Computed values

DFT-PBEsol run on HgCdPdEu (space group F4̄3m) finished: formation enthalpy = -0.5 eV atom⁻¹